Calculated properties

When ZrPtSi [F-43m] ((001) biaxial strain, ε = -1.5%) is calculated with GW (G0W0@LDA), the calculated band gap is 1.58 eV.

We ran HSE06@PBE on SnGe3C4 [P3m1] and found that its calculated band gap is 2.43 eV.

When CaMgHfGe2 [Cmmm] is calculated with PBEsol, the ΔH_f is -0.53 eV atom⁻¹.

When Al4Sb3As [Amm2] ((001) biaxial strain, ε = -0.8%) is calculated with PBE, the unit-cell edge length a is 4.288 angstrom, the b is 8.574 angstrom, the lattice parameter c is 12.30 angstrom, the D_calc is 4.026 g cm⁻³, the average nearest-neighbor distance is 2.592 angstrom and the shortest Al–X distance (X in the first shell) is 2.529 angstrom.